{"compound": "α-cristobalite SiO2(101) with 4.9 single silanols per nm²", "system": "reaction O-BBr2* + H2O → O-BBr(OH)* + HBr (co-reactant's ligand exchange; following O-H* + BBr3 → O-BBr2* + HBr; the grafted B is bonded to one O of the surface), 1.63 nm² cell", "method": "r2SCAN+rVV10", "saddle-point distance R(B···O) of the bond formed in the reaction [Å]": 1.42, "saddle-point distance R(H···O) of the bond formed in the reaction [Å]": 1.08, "saddle-point distance R(H···Br) of the bond formed in the reaction [Å]": 1.96, "interatomic O-H distance at the TS for the shorter of two bonds that break [Å]": 1.06, "interatomic O-H distance at the TS for the longer of two bonds that break [Å]": 1.38, "saddle-point distance R(B···Br) of the bond broken in the reaction [Å]": 2.54}